Simulation summary

According to HSE06 hybrid DFT, a vacancy–indium defect pair (V_N–In_Ga) in wurtzite GaN (P63mc) (energetically preferred configuration in each charge state) (remark: not checked against measurements) has a lowest eigenvalue of the elastic dipole tensor in charge state +2, with the Fermi level at the VBM (positive for lattice expansion) of 9.8 eV, an intermediate principal value of the force dipole tensor (elastic dipole, positive for dilation of the crystal) in the +2 charge state, EF at the valence band top of 13.7 eV and a maximum eigenvalue of the elastic dipole tensor Pij for q = +2 and EF = E_VBM (positive = expansive) of 16.6 eV.